* RbCrHfF$_{7}$ (C2/m): r2SCAN+U (remark: the magnetic order is undecided) max. atomic moment 3.17 μB, volume magnetization μ$_{0M}$ 0.00 T, energy of the lowest non-ferromagnetic order relative to the ferromagnetic state 0.0 meV per magnetic atom
* ordered Cs$_{0.5}$K$_{0.5}$CrTe$_{2}$ (R-3m): r²SCAN formation energy -0.80 eV/atom
* BOF (Pca21): HSE06 calculated smallest valence-to-conduction band separation at the same k-point 11.19 eV
* ScZr$_{3}$Ni$_{12}$ (P-6m2): r²SCAN formation energy -0.44 eV/atom
* KAu$_{3}$Ga$_{2}$ (P6/mmm): r²SCAN ρ$_{calc}$ 9.96 g/cc, energy relative to the most stable decomposition products 65 meV per atom, crystal binding energy relative to isolated atoms 3.10 eV/atom, electronic DOS g(E$_{F}$) 0.32 per eV per atom
* CaTiH3 (Pm-3m): GGA-PBE max. atomic moment 1.00 μB, volume magnetization μ$_{0M}$ 0.00 T, energy of the lowest non-ferromagnetic order relative to the ferromagnetic state -295 meV per magnetic atom
* Pb$_{2}$VMoO$_{6}$ (P2$_{1}$/c): r2SCAN+U formation energy -1.87 eV/atom
* ScCr$_{2}$Te$_{4}$ (C2/m): GGA-PBE calculated bandgap energy 0.00 eV
* Ca$_{4}$FeO$_{5}$ (Cm): r2SCAN+U formation energy -2.90 eV/atom
* Fe(OH)Cl (I-4): r²SCAN magnetization M 0.00 μ_B/atom
* half-Heusler TiPdSn: HSE06 calculated bandgap energy 0.74 eV
* L10 NiPt (P4/mmm): r²SCAN magnetization M 0.64 μ_B/atom; vs experiment: NiPt (disordered, Fm-3m): saturation moment per atom = 0.25 μB (disordered, vibrating sample magnetometer)